Simulation summary

Q: What does harmonic transition-state theory on RPBE//rev-vdW-DF2 give for the bond scission of adsorbed CCHCHCHC(C)CHC that gives CCHC(C)CHCCHC* and H* on ruthenium (10-11)?
A: The 200 °C forward rate constant, log10(k/s⁻¹) is 4.9, the 300 °C forward rate constant, log10(k/s⁻¹) is 6.4, the 400 °C forward rate constant, log10(k/s⁻¹) is 7.5 and the common logarithm of the rate constant of the back reaction in s⁻¹ per site, at 300 °C and unit coverages is 2.1.